Calculated properties

reaction chain-C6* → CCCC* + C2* on Si-terminated tetragonal MoSi2(112), chain-C6: a chain of bare carbon atoms
functional: optB88-vdW//rev-vdW-DF2
remark: not checked against measurements
energy of reaction with all species adsorbed separately: 1.23 eV